Simulation summary

Crystal; Case; Method; Remark; Net Mo growth per cycle (200 °C) [atoms/nm²]; Net Si growth per cycle (200 °C) [atoms/nm²]
thermal ALD of Mo5Si3 on Si-terminated Mo5Si3(110) from Mo((CH3)3CN)2(N(CH3)2)2, then SiH2Cl2; doses: 10 Pa for 2 s then 100 Pa for 10 s, with 5 s purges; a mean-field microkinetic model on r²SCAN+rVV10//rev-vdW-DF2 (worse than guessing on published processes); "this model missed its lab check; growth from the precursor alone may be false; the model has no sink for the precursor's carbon, so any that stays limits growth; some by-products' volatility is assumed; saturation is unsure, as dense layers rebuild the surface; no growth of Mo5Si3, with solid SiC favoured; that may be false, as this functional puts deposition too far uphill"; 0.00; 0.00
thermal ALD of MoSi2 on Si-terminated hexagonal MoSi2(10-11) from Mo(N(CH3)2)4, then SiH2I2; doses: 10 Pa for 2 s then 100 Pa for 10 s, with 5 s purges; a mean-field microkinetic model on r²SCAN+rVV10//rev-vdW-DF2 (worse than guessing on published processes); "this model missed its lab check; growth from the precursor alone may be false; the model has no sink for the precursor's carbon, so any that stays limits growth; saturation is unsure, as dense layers rebuild the surface; unlimited, CVD-like growth from an endless supply of gas, off the film's composition, with solid Mo2C favoured"; 2000; 0.0096